TASK run on H_i near the interfaces of Hf0.5Zr0.5O2 with a SiO2 interlayer on Si(001), 0.3 Å into the amorphous SiO2 from interface 4, the lower (001) face of Si against SiO2, bonded to 1 O at charge +1, bonded to 1 Si at charge -1 (remark: one site in one model; one charge is only metastable; its depth differs with its charge; the same calculation in HSE06 missed its lab check) finished: defect level (0/-1) above EV of silicon = -0.37 eV
transition-state theory on rev-vdW-DF2//r²SCAN+rVV10 run on clean (100)-oriented TiN surface, reaction Mo(PhEt)2 → Mo(PhEt)* + PhEt* (Mo(PhEt)2 = bis(ethylbenzene)molybdenum) at a full inhibitor layer of 3-hexyne (bound by hexyne → C6H9* + ½ H2; 2.8 per nm²), less one molecule per cell,, 1.78 nm² periodic slab, gas held at 10 Pa (remark: not checked against measurements; from a constrained structure, not a true saddle; the inhibitors move aside, over an unknown barrier; with estimated vibrations) finished: log10 of the first-order rate constant for reaction of the adsorbed species, in s⁻¹, at 250 °C = -3.5
rev-vdW-DF2 run on SiH3Cl adsorbed on the silicon-terminated (021) face of the C49 polymorph of TiSi2 (a axis shortest, b axis longest) finished: shortest silicon-silicon bond from adsorbate to surface = 2.90 Å, shortest interfacial Si–Ti bond, adsorbate Si to surface Ti = 3.04 Å, shortest interfacial H–Ti bond, adsorbate H to surface Ti = 1.88 Å, max. Si-H bond length (adsorbate) = 1.55 Å, silicon–chlorine bond length in the adsorbate = 2.11 Å
scalar-relativistic LDA run on two-atom system of uncharged Ne and Rh in free space, head-on approach along the lowest potential curve found, at the stated c.m. energy (remark: not checked against measurements) finished: r_min at 1 eV = 1.810 Å, r_min at 3 eV = 1.624 Å, r_min at 10 eV = 1.397 Å, r_min at 30 eV = 1.174 Å, r_min at 100 eV = 0.915 Å, r_min at 300 eV = 0.686 Å
DFT (r2SCAN) run on InGaZnO4 (amorphous), Ga atom (bonded to 6 O; 3.54 Å from the defect) at an O vacancy holding one H (charge -1; as H on metal; the missing O was bonded to 1 In, 1 Ga and 1 Zn; nearest metals In at 1.5 Å, Ga at 1.6 Å, Ga at 2.6 Å, Ga at 3.5 Å and Ga at 3.6 Å) (remark: not checked against measurements; a learned potential made the glass; the structure isn't a minimum in HSE06; metals trap two of the electrons, and in HSE06 such forms are almost never as stable as charge +1; without the cell's charged background, about 0.2 eV higher per unit of positive charge; with the core hole its sign may differ) finished: initial-state Ga 1s binding energy relative to the average for gallium in the defect-free film = -0.45 eV, initial-state ΔBE(Ga 1s) vs. the same atom without the defect = 0.00 eV
DFT-PBEsol run on HfZrO4 in Pc, interstitial Fe, an ordered alloy, in the lowest form on its migration path (remark: a rival form or path lies close; not checked against measurements) finished: relaxation volume ΔV_rel of the 0 charge state = 9.6 Å^3
scalar-relativistic r²SCAN run on two-atom system of uncharged Sb and La in free space, different orbitals for different spins, lowest state found finished: ⟨S^2⟩ at 0.8 Å separation = 6.01, ⟨S^2⟩ at 0.9 Å separation = 12, ⟨S^2⟩ at 1 Å separation = 2.01, ⟨S^2⟩ at 1.1 Å separation = 2.01, ⟨S^2⟩ at 1.2 Å separation = 2.01, ⟨S^2⟩ at 1.3 Å separation = 2.01
PBEsol on HSE06 geometries run on alpha-Al2O3 in R-3c, interstitial Cu, charge +2, spin 1/2, about Ci symmetry, nucleus: Al with 6 O at 1.82 to 2.07 Å, 3.7 Å from the atom with the most spin, mean of 4 alike (remark: the isotropic part lacks core polarization) finished: isotropic hyperfine parameter a for ²⁷Al = 2.90 MHz, ²⁷Al dipolar hyperfine coupling b (A∥ = a_iso + 2b) = 0.85 MHz
DD-RSH-CAM run on zinc-blende GaSb in F-43m, interstitial O (remark: an unsure finite-size correction; a lower state may be missing; spin-orbit coupling matters here, and is left out; a charge may not be stable; this method missed its lab check) finished: (0/2-) level relative to the valence band maximum = 1.00 eV, (0/2-) level's depth below the conduction band minimum = 0.01 eV
LC-ωPBE run on Si₂O≡Si• defect at the SiO2/Si0.75Ge0.25(001) interface, Si0.75Ge0.25 pseudomorphic to Si, 0.7 Å into the Si0.75Ge0.25 from interface 2, total charge 0, reaction: Si• + HF → Si-F + H (remark: one path at one site in one model; the released atom ends up bonded, not free; not checked against measurements) finished: Ea (forward) = 1.20 eV, backward barrier = 1.89 eV, ΔE_rxn = -0.69 eV
DFT (r2SCAN) run on quartz (SiO2) in P3221, complex of a carbon-for-silicon substitution and a carbon-for-silicon substitution, charge +1, C1 symmetry, local vibrational mode: the highest of 5, mainly a stretch of O-C finished: mode kinetic energy fraction on the defect C with the shorter nearest-neighbor C–O distance = 0.65, mode kinetic energy fraction on O at 1.20 Å from the defect's C = 0.34, angle between the c axis and the displacement of the defect C atom with the shorter nearest-O distance = 55 deg
transition-state theory on optB88-vdW//r²SCAN+rVV10 run on clean copper (111) surface, reaction [C4H9S]* + Hf(NMe2)4 → NMe2* + [C4H9S]Hf(NMe2)3 (Hf(NMe2)4 = tetrakis(dimethylamido)hafnium) at a full inhibitor layer of butanethiol (bound by BuSH → C4H9S* + ½ H2; 6.1 per nm²), 1.48 nm² periodic slab, gas held at 10 Pa (remark: not checked against measurements; a surface atom is drawn up, over an unknown barrier; an inhibitor lifts off the surface, over an unknown barrier; from a constrained structure, not a true saddle; includes a rearrangement of the surface; the final products' energy is unknown; the top may be a constrained point on the way into the layer; with estimated vibrations) finished: log10 of the net rate per site in s⁻¹ at 150 °C, ignoring competing reactions = -30.6, log10 of the net rate per site in s⁻¹ at 250 °C, ignoring competing reactions = -25.8, log10 of the net rate per site in s⁻¹ at 350 °C, ignoring competing reactions = -22.5
DFT-PBEsol run on perovskite LaLuO3, stress-free, space group Pnma, pseudocubic axes a ≤ b ≤ c finished: lattice constant a = 4.137 Å, b = 4.137 Å, c lattice parameter = 4.141 Å, volume per formula unit = 70.85 Å^3
DD-PBE0 on HSE06 geometries run on monoclinic HfO2 in P21/c, interstitial nickel atom, charge -1, spin 1/2, about C1 symmetry, nucleus: Ni with 3 O at 1.94 to 2.14 Å and 5 Hf at 2.56 to 2.71 Å, part of the defect and with the most spin (remark: not checked against measurements; this charge is never the stable one) finished: nuclear quadrupole coupling constant e²qQ/h of ⁶¹Ni = 35.3 MHz
DFT (r2SCAN) run on a-In–Ga–Zn–O with cation ratio In:Ga:Zn = 3:1:1, O atom (bonded to 2 In and 1 Ga; 3.92 Å from the defect) at interstitial H (charge +1; as a hydroxyl; nearest metals In at 2.6 Å, In at 2.6 Å, In at 3.0 Å, Ga at 3.2 Å and In at 3.8 Å) (remark: not checked against measurements; a learned potential made the glass; without the cell's charged background, about 0.2 eV higher per unit of positive charge; with the core hole its sign may differ) finished: initial-state O 1s binding energy relative to the average for oxygen in the defect-free film = 0.01 eV, initial-state ΔBE(O 1s) vs. the same atom without the defect = 0.13 eV
a collision-limit estimate on ωB97M-V//PBE0-D3(BJ) run on gas-phase reaction PdCp2 → PdCp + Cp (remark: not checked against measurements; unsure, as CCSD(T) disagrees; a ground state's spin is unsure; a structure keeps a stray imaginary mode) finished: upper-limit estimate of log10(k∞ / s⁻¹) at T = 200 °C = -5.7, upper-limit estimate of log10(k∞ / s⁻¹) at T = 300 °C = -1.2, upper-limit estimate of log10(k∞ / s⁻¹) at T = 400 °C = 1.9
DFT (r2SCAN) run on a-In–Ga–Zn–O with cation ratio In:Ga:Zn = 2:2:1, O atom (bonded to 2 Ga and 1 Zn; to 1 In, 2 Ga and 1 Zn without the defect; 2.79 Å from the defect) at interstitial H (charge -1; as a hydroxyl; nearest metals In at 2.5 Å, Zn at 2.5 Å, In at 2.9 Å, Zn at 3.0 Å and In at 3.2 Å) (remark: not checked against measurements; a learned potential made the glass; metals trap two of the electrons, and in HSE06 such forms are almost never as stable as charge +1; includes a lasting rearrangement of the glass; without the cell's charged background, about 0.2 eV higher per unit of positive charge; with the core hole its sign may differ) finished: initial-state O 1s binding energy relative to the average for oxygen in the defect-free film = -0.63 eV, initial-state ΔBE(O 1s) vs. the same atom without the defect = -0.23 eV
r²SCAN on r²SCAN+rVV10 geometries run on phosphosilicate glass (PSG) with P:Si = 1:8 (Si32P4O74 model), one N2 molecule, lowest-energy site in one cell, centered 2.73 Å from the nearest atom of the pristine glass, shortest contact N–O 2.74 Å (remark: not checked against measurements; the glass is a bond-switching model) finished: solution energy E_sol (gas-phase reference, negative = bound) = 0.05 eV
DFT (r2SCAN) run on SnO2 (tetragonal, P42/mnm) with 4.17% Si occupancy of the Sn site (1.1×10²¹ cm⁻³), non-SOC calculation, ordered array of neutral impurities, host at its undoped r2SCAN lattice constants (remark: the same calculation in HSE06 missed its lab check) finished: calculated dopant-induced band-gap change ΔEg between host-derived band edges = -0.197 eV
PBEsol on rescaled r²SCAN geometries run on Ru in P63/mmc, interstitial chlorine (Cl_i) diffusion (remark: not checked against measurements; the small cell strains the interstitial, raising its energy; the small cell strains the saddle, raising its energy) finished: classical energy barrier to three-dimensional migration (no ZPE) = 0.93 eV, migration energy Em for three-dimensional diffusion including r2SCAN ZPE = 0.92 eV
hybrid DFT (HSE06) run on amorphous Al2O3 on amorphous InGaZnO4, O atom (bonded to 4 Al at 1.85 to 1.98 Å; 4.0 Å from the defect's centre; 1.1 Å into the amorphous Al2O3 from the interface) at an O vacancy (charge +2; 5.1 Å into the amorphous Al2O3 from the interface) in a stack (remark: one small model of the interface; includes a wider rearrangement of the stack) finished: oxygen partial atomic charge (IAO scheme, ground state) = -0.86 e
r²SCAN + a Boltzmann size-effect model run on Al5Ni2Zr in I4/mmm, (111) surface orientation, [1-10] transport direction, no grain boundaries, purely diffuse surface scattering (remark: not checked against measurements; its bulk resistivity comes from a calculation that missed its lab check) finished: thin-film resistivity at 295 K and 5 nm thickness = 26.2 μΩ cm, thin-film resistivity at 295 K and 10 nm thickness = 18.8 μΩ cm, thin-film resistivity at 295 K and 20 nm thickness = 14.8 μΩ cm
B2GP-PLYP-D3(BJ)//ωB97X-D3(BJ) run on gas-phase dissociative electron attachment e⁻ + InMe2I → InMe2⁻ + I (remark: not checked against measurements) finished: 0 K thermochemical limit for the reaction = 2.00 eV
optB86b-vdW on r²SCAN geometries run on ScAl3 in Pm-3m, cobalt-for-aluminum substitution finished: magnetic moment on the Co atom = 0.0 μB